DFT results

- bare TiN(100), dicarbonyl(cyclopentadienyl)(ethyl)ruthenium adsorbed on a full inhibitor layer of butanethiol (bound by BuSH → C4H9S* + ½ H2; 5.6 per nm²), less one molecule per cell,, 1.78 nm² cell, gas at 10 Pa: transition-state theory on rev-vdW-DF2//r²SCAN+rVV10 (remark: not checked against measurements; its electronic state is in doubt; the reference layer relaxed to a lower form; with estimated vibrations) log10 of the equilibrium fractional coverage by the intact molecule, ignoring reactions (250 °C) -10.8